Calculated properties

When the reaction S-S + H2O → S-OH + H-S of one molecule with one S-S bond in a-GeS2 (at one 2.06 Å bond picked for a low transition state, with the attacked S bonded to 1 S and 1 Ge, and the leaving S to 1 S and 1 Ge at an angle of 106° to the bond, before the molecule comes) is calculated with r2SCAN+rVV10 (remark: a learned potential made the glass), the net atomic charge on the attacked S (Bader) is -0.31 e and the QTAIM charge of the leaving S atom is -0.32 e.